Computed values

hybrid DFT (HSE06) predicts that a La_{Sc} center in ordered Sc₀.₁₂₅Al₀.₈₇₅N [Cm, no. 8] (alloy with ordered site occupancies) has a shortest La–N bond length, q = +2 of 2.20 Å, a La off-site displacement, q = +2 of 0.17 Å, a shortest La–N bond length, q = +1 of 2.22 Å and a La off-site displacement, q = +1 of 0.18 Å. hybrid DFT (HSE06) gives a La_{B} center in h-BN [P6₃/mmc, no. 194] (remark: this charge state isn't settled) a shortest La–N bond length, q = +1 of 2.22 Å, a La off-site displacement, q = +1 of 1.24 Å, a shortest La–N bond length, q = 0 of 2.21 Å, a La off-site displacement, q = 0 of 1.09 Å, a shortest La–N bond length, q = -1 of 2.25 Å and a La off-site displacement, q = -1 of 1.16 Å. DD-RSH-CAM predicts that a La_{Si} center in β-Si₃N₄ [P6₃/m, no. 176] (remark: this charge state isn't settled) has a shortest La–N bond length, q = -1 of 2.28 Å, a La off-site displacement, q = -1 of 2.19 Å, a shortest La–N bond length, q = -2 of 2.33 Å, a La off-site displacement, q = -2 of 2.22 Å, a shortest La–N bond length, q = -3 of 2.42 Å and a La off-site displacement, q = -3 of 2.30 Å.